r2SCAN+rVV10 gives NH3 adsorbed on the clean Pt(111) surface (molecular adsorbate, areal density 0.94 nm⁻²) a shortest bond from adsorbate N to surface Pt of 2.10 Å and a largest change in N-H bond length on adsorption of 0.003 Å.